Simulation summary

## HoSF [P4/nmm]
DFT (r2SCAN) results
S-site V<sub>zz</sub>: -2.66 ×10²¹ V/m²
sulfur electric field gradient (EFG) asymmetry parameter: 0.00
magnitude of the S quadrupole coupling constant: 4.46 MHz
highest S NQR frequency: 2.23 MHz
F-site V<sub>zz</sub>: 1.49 ×10²¹ V/m²
fluorine electric field gradient (EFG) asymmetry parameter: 0.00